Within DFT (LDA), HfZr2SnS8 (I-4) (remark: doubtful: it includes the strain energy of another functional's geometry) is found to have an enthalpy of formation of -1.38 eV/atom.
ordered Na1.5Li1.5Sb (P3m1) was studied in PET-MAD-S 1.6 (machine-learned potential), where its enthalpy of formation equals -0.61 eV/atom.
A two-dimensional (2D) nanosheet of In4AlGaSe6 was studied in DFT-PBE (remark: doubtful: it includes the strain energy of another functional's geometry), where its enthalpy of formation equals -0.56 eV/atom.
SrCrIn4 (Cmcm) was studied in DFT-PBE, where its enthalpy of formation equals -0.09 eV/atom.
TiBiAl2O6 (R3) was studied in WC (remark: doubtful: it includes the strain energy of another functional's geometry), where its enthalpy of formation equals -2.47 eV/atom.
ordered Hg0.5Zn0.5O (Cmmm) was studied in DFT-r2SCAN, where its enthalpy of formation equals -0.91 eV/atom.
YSc2N3 (P4/mmm) was studied in DFT (LDA), where its enthalpy of formation equals -2.18 eV/atom.
Within DFT (LDA), Mg2ZrGeO6 (R3) is found to have an enthalpy of formation of -3.00 eV/atom.
In5AlAs4N2 (Pmm2) was studied in LAK (remark: doubtful: it includes the strain energy of another functional's geometry), where its enthalpy of formation equals -0.25 eV/atom.
AlIn2P2As (I-4m2) was studied in r²SCAN+D3(BJ) (remark: doubtful: it includes the strain energy of another functional's geometry), where its enthalpy of formation equals -0.47 eV/atom.
Within PET-OMat-S (machine-learned potential), In2NP (R3m) is found to have an enthalpy of formation of 0.07 eV/atom.
Within MACE-MPA-0 (machine-learned potential), CsLiTa2O6 (R3m) is found to have an enthalpy of formation of -2.64 eV/atom.
Within optB88-vdW, Ca3AlN3 (P4/mmm) (remark: doubtful: it includes the strain energy of another functional's geometry) is found to have an enthalpy of formation of -1.07 eV/atom.
TaTi2MoCN3 (P3m1) was studied in DFT-PBE, where its enthalpy of formation equals -0.80 eV/atom.
Eu2Ni2Ga (Pbam) was studied in PBE+U, where its enthalpy of formation equals -0.18 eV/atom.
Within DFT (LDA), Ge2SbGaTe5 (P3m1) is found to have an enthalpy of formation of -0.11 eV/atom.
InGa2AlS6 (Cm) was studied in DFT-PBE, where its enthalpy of formation equals -0.68 eV/atom.
Within MACE-MPA-0 (machine-learned potential), InHgB2C2 (P-3m1) (remark: doubtful: it includes the strain energy of another functional's geometry) is found to have an enthalpy of formation of 0.39 eV/atom.
Cu2PbSiO4 (Pmmm) was studied in PBE+D3(BJ), where its enthalpy of formation equals -0.86 eV/atom.
Within PET-OMAD-S (machine-learned potential), Cs2Sn2Cl3I3 (P-4m2) is found to have an enthalpy of formation of -1.24 eV/atom.
MnAs (P63/mmc) (started as P63/mmc) was studied in DFT-PBEsol, where its enthalpy of formation equals -0.21 eV/atom. Measurements on it find a formation enthalpy of -57 kJ/mol, or -0.295 eV/atom (hexagonal, 298 K).
SrHfI2 (P-3m1) was studied in DFT-PBE (remark: doubtful: it includes the strain energy of another functional's geometry), where its enthalpy of formation equals -0.41 eV/atom.
ordered Sn0.5Ge0.5 (P63mc) was studied in DFT-PBEsol, where its enthalpy of formation equals 0.04 eV/atom.
cubic cesium lead fluoride was studied in DFT-PBEsol, where its enthalpy of formation equals -2.48 eV/atom.